Computed values

| Crystal | Symmetry | Functional | Volume [Å³ per atom] |
|---|---|---|---|
| InSc₂Mg | P4/mmm | BEEF-vdW | 22.8 |